Computed values

We ran PBEsol ΔSCF on r2SCAN+rVV10 geometries on a C atom (bonded to 2 H, O and C) of intact adsorbed EtOH on hydroxyl-terminated monoclinic HfO2 (-111) (terminal OH: 2.3 nm⁻², bridging OH: 2.3 nm⁻², H2O: 2.3 nm⁻²) (coverage 0.76 per nm²) (remark: its lab check passed, but had no case like this) and found that its EB(C 1s) (adsorbate-free surface E_vac = 0, calibrated to one experimental line) is 291.88 eV.
We ran RPBE ΔSCF on r2SCAN+rVV10 geometries on a C atom (bonded to 2 H, N and C; one of 2 alike) of intact adsorbed HNEt2 on Ir(111)-(2×2) with 0.25 ML of O in fcc sites (coverage 0.98 per nm²) (remark: its lab check passed, but had no case like this) and found that its EB(C 1s) (EF = 0, calibrated to one experimental line) is 285.11 eV.
When a C atom (bonded to 3 H and Al, and to Ta of the surface) of intact adsorbed AlMe2Cl on clean, distorted cubic TaN(100) surface (coverage 0.65 per nm²) is calculated with PBEsol ΔSCF on r2SCAN+rVV10 geometries (remark: its lab check passed, but had no case like this; the thin slab distorts; the surface is metastable, as it has a lower form; the slab is probably too thin, so it may be 0.4 eV off), the EB(C 1s) (EF = 0, calibrated to one experimental line) is 284.59 eV.
We ran PBEsol ΔSCF on r2SCAN+rVV10 geometries on a C atom (in C2H6GaN; bonded to 3 H and N; one of 2 alike) of the adsorbed product of the step O-Ga(NMe2)2* + H → O-Ga(NMe2)* + HNMe2 (earlier: Ga(NMe2)3 monomer binds at O-H and loses NMe2 as HNMe2) on α-cristobalite SiO2(101) with 4.9 single silanols per nm² (coverage 0.61 per nm²) (remark: its lab check passed, but had no case like this; the product may have lower forms) and found that its EB(C 1s) (adsorbate-free surface E_vac = 0, calibrated to one experimental line) is 291.21 eV.
We ran HSE06 ΔSCF on r2SCAN+rVV10 geometries on a C atom (bonded to 3 H and C; one of 3 alike) of intact adsorbed AlEt3 on AlN(0001) with 75% NH2 and 25% NH3 on the top-layer Al sites (coverage 1.00 per nm²) (remark: its lab check passed, but had no case like this; the slab has an unscreened polarization field; the slab's own field lowers the top's lines by roughly 0.55 eV against the substrate's) and found that its EB(C 1s) (adsorbate-free surface E_vac = 0, calibrated to one experimental line) is 288.22 eV.
When a C atom (in C6H18HfN3; bonded to 3 H and N; one of 6 alike) of the adsorbed product of the step Hf(NMe2)4 → Hf(NMe2)3* + NMe2* on W(110) with half a monolayer of O adsorbed at three-fold hollows in a (2×1) pattern (coverage 0.88 per nm²) is calculated with PBEsol ΔSCF on r2SCAN+rVV10 geometries (remark: its lab check passed, but had no case like this; the product may have lower forms), the EB(C 1s) (EF = 0, calibrated to one experimental line) is 285.26 eV.
We ran RPBE ΔSCF on r2SCAN+rVV10 geometries on a C atom (in CO; bonded to O, and to Al of the surface; one of 2 alike) of the adsorbed product of the step W(CO)5* → W(CO)4* + CO* (earlier: W(CO)6 dissociates at its bond to CO) on Al(111) (clean surface) (coverage 0.91 per nm²) (remark: its lab check passed, but had no case like this; the product may have lower forms) and found that its EB(C 1s) (EF = 0, calibrated to one experimental line) is 285.59 eV.
When a C atom (in C2H5Zn; bonded to 2 H, C and Zn) of the adsorbed product of the step O-H* + ZnEt2 → O-ZnEt* + C2H6 on rutile SnO2(110) bearing terminal and bridging OH at 4.7 and 4.7 nm⁻² respectively (coverage 0.78 per nm²) is calculated with PBEsol ΔSCF on r2SCAN+rVV10 geometries (remark: its lab check passed, but had no case like this; the product may have lower forms), the EB(C 1s) (adsorbate-free surface E_vac = 0, calibrated to one experimental line) is 288.94 eV.
When a C atom (in C2H5; bonded to 2 H and C, and to Ga of the surface; one of 2 alike) of reacted AlEt3 (split into C2H5Al (on Ga and N) and 2 × C2H5 (on Ga)) on bare GaN(10-10) (coverage 1.01 per nm²) is calculated with r2SCAN ΔSCF on r2SCAN+rVV10 geometries (remark: its lab check passed, but had no case like this; other products may be lower), the EB(C 1s) (adsorbate-free surface E_vac = 0, calibrated to one experimental line) is 288.61 eV.
When a C atom (bonded to 2 H and 2 C; one of 2 alike) of intact adsorbed BuOH on hydroxylated anatase TiO2(001) surface (4.7 terminal OH/nm²) (coverage 0.78 per nm²) is calculated with HSE06 ΔSCF on r2SCAN+rVV10 geometries (remark: the real surface's full reconstruction is left out), the EB(C 1s) (adsorbate-free surface E_vac = 0, calibrated to one experimental line) is 290.39 eV.
When a C atom (bonded to H, 2 C and Mg; one of 3 alike) of intact adsorbed MgCp2 on hydroxyl-covered (0001) face of alpha-Al2O3 bearing 15.3 bridged OH groups per square nanometre (coverage 0.73 per nm²) is calculated with r2SCAN ΔSCF on r2SCAN+rVV10 geometries (remark: its lab check passed, but had no case like this; partly dissociated, with a bond stretched by over 18%), the EB(C 1s) (adsorbate-free surface E_vac = 0, calibrated to one experimental line) is 286.79 eV.
When a C atom (bonded to O and 2 C, and to Ru of the surface; one of 2 alike) of intact adsorbed 2,2,6,6-tetramethyl-3,5-heptanedione (enol) on Ru(0001) (clean surface) (coverage 0.63 per nm²) is calculated with PBEsol ΔSCF on r2SCAN+rVV10 geometries (remark: its lab check passed, but had no case like this), the EB(C 1s) (EF = 0, calibrated to one experimental line) is 285.14 eV.
We ran PBEsol ΔSCF on r2SCAN+rVV10 geometries on a C atom (in C4H10AlO; bonded to 3 H and Al) of reacted AlMe2(OiPr) (split into C4H10AlClO (with Cl from the slab, with no bond to the surface) and CH3 (on Si)) on Si(111) slab with every first-layer Si singly terminated by Cl (coverage 0.87 per nm²) (remark: its lab check passed, but had no case like this; other products may be lower) and found that its EB(C 1s) (adsorbate-free surface E_vac = 0, calibrated to one experimental line) is 288.98 eV.
When a C atom (in C2H6Al; bonded to 3 H and Al, and to Pd of the surface) of the adsorbed product of the step AlMe3 → AlMe2* + Me* on Pd(111) (clean surface) (coverage 0.95 per nm²) is calculated with r2SCAN ΔSCF on r2SCAN+rVV10 geometries (remark: its lab check passed, but had no case like this; the product may have lower forms), the EB(C 1s) (EF = 0, calibrated to one experimental line) is 283.39 eV.
We ran HSE06 ΔSCF on r2SCAN+rVV10 geometries on a C atom (in C10H14InO4; bonded to 3 H and C; one of 4 alike) of the adsorbed product of the step O-H* + In(acac)3 → O-In(acac)2* + Hacac on hydroxylated wurtzite ZnO(0001), with 5.6 bridging OH per nm² (coverage 0.92 per nm²) (remark: its lab check passed, but had no case like this; the slab has an unscreened polarization field; the slab's own field lowers the top's lines by roughly 0.2 eV against the substrate's; the product may have lower forms) and found that its EB(C 1s) (adsorbate-free surface E_vac = 0, calibrated to one experimental line) is 289.17 eV.
We ran r2SCAN ΔSCF on r2SCAN+rVV10 geometries on a surface C atom (bonded to H and 3 C; 0.1 Å above the adsorbate-free surface's top heavy atom) beside reacted H2O (split into OH (on C) and H (on C)) on clean diamond(100)-(2×1) surface with symmetric dimers (coverage 0.99 per nm²) (remark: other products may be lower) and found that its EB(C 1s) (adsorbate-free surface E_vac = 0, calibrated to one experimental line) is 290.46 eV, its C 1s chemical shift referenced to the substrate's own C 1s line is -0.49 eV, its C 1s XPS shift due to initial-state effects, measured from the substrate's own peak is -0.75 eV and its final-state contribution to the C 1s core-level shift relative to the substrate peak is 0.26 eV.
We ran PBEsol ΔSCF on r2SCAN+rVV10 geometries on a C atom (bonded to 3 H and C; one of 3 alike) of intact adsorbed tBuCOOH on Co(0001) (clean surface) (coverage 1.19 per nm²) (remark: its lab check passed, but had no case like this; the hole is probably overscreened in this small cell; a charge-transfer final state, so the main line may lie higher) and found that its EB(C 1s) (EF = 0, calibrated to one experimental line) is 285.82 eV.
We ran r2SCAN ΔSCF on r2SCAN+rVV10 geometries on a C atom (bonded to 3 H and C; 2.7 Å above the adsorbate-free surface's top heavy atom) of intact adsorbed W(NtBu)2(NMe2)2 on TiSi2(001) (Strukturbericht C54, clean surface) (coverage 0.64 per nm²) (remark: its lab check passed, but had no case like this; the thin slab distorts; the surface is metastable, as it has a lower form; partly dissociated, with a bond stretched by over 18%; a bond of the surface opens) and found that its EB(C 1s) (EF = 0, calibrated to one experimental line) is 284.92 eV.
We ran RPBE ΔSCF on r2SCAN+rVV10 geometries on a C atom (bonded to H and 2 C, and to Mo of the surface; C-C 1.43 to 1.47 Å, C-surface Mo 2.49 Å; one of 3 alike) of intact adsorbed SiPh(OMe)3 on Mo(110) (clean surface) (coverage 0.65 per nm²) (remark: its lab check passed, but had no case like this) and found that its EB(C 1s) (EF = 0, calibrated to one experimental line) is 284.68 eV.
We ran PBEsol ΔSCF on r2SCAN+rVV10 geometries on a C atom (bonded to H, 2 C and Ru; C-C 1.42 to 1.44 Å, C-Ru 2.20 Å; one of 4 alike) of intact adsorbed Ru(EtCp)2 on clean (100) surface of germanium with p(2×2) ordering of buckled dimers (coverage 0.78 per nm²) (remark: its lab check passed, but had no case like this; partly dissociated, with a bond stretched by over 18%) and found that its EB(C 1s) (adsorbate-free surface E_vac = 0, calibrated to one experimental line) is 289.89 eV.
When a C atom (bonded to 3 H and C; one of 4 alike) of intact adsorbed Zr(NEtMe)4 on (-111)-oriented monoclinic ZrO2 after surface hydroxylation (4.5 × 10¹⁴ OH/cm² in bridging sites) (coverage 0.75 per nm²) is calculated with r2SCAN ΔSCF on r2SCAN+rVV10 geometries (remark: its lab check passed, but had no case like this; a bond of the surface opens), the EB(C 1s) (adsorbate-free surface E_vac = 0, calibrated to one experimental line) is 289.37 eV.
We ran r2SCAN ΔSCF on r2SCAN+rVV10 geometries on a C atom (bonded to 3 H and C) of intact adsorbed Pt(MeCp)Me3 on Rh(111) (clean surface) (coverage 1.01 per nm²) (remark: its lab check passed, but had no case like this; partly dissociated, with a bond stretched by over 18%) and found that its EB(C 1s) (EF = 0, calibrated to one experimental line) is 284.02 eV.
When a C atom (bonded to O and Co, and to Ti of the surface; one of 2 alike) of intact adsorbed CoCp(CO)2 on bare TiN(100) (coverage 0.86 per nm²) is calculated with PBEsol ΔSCF on r2SCAN+rVV10 geometries (remark: its lab check passed, but had no case like this; partly dissociated, with a bond stretched by over 18%), the EB(C 1s) (EF = 0, calibrated to one experimental line) is 286.06 eV.
We ran PBEsol ΔSCF on r2SCAN+rVV10 geometries on a C atom (in C7H12NOZr; bonded to H, 2 C and Zr; one of 5 alike) of the adsorbed product of the step O-Zr(C5H5)(NMe2)2* + H2O → O-Zr(C5H5)(NMe2)(OH)* + HNMe2 (earlier: ZrCp(NMe2)3 binds at O-H and loses NMe2 as HNMe2) on InGaZnO4 (amorphous, 6.9 surface OH per nm²) (coverage 0.86 per nm²) (remark: its lab check passed, but had no case like this; one small patch, and a learned potential made the glass; the surface is metastable, as it has a lower form; the product may have lower forms) and found that its EB(C 1s) (adsorbate-free surface E_vac = 0, calibrated to one experimental line) is 289.19 eV.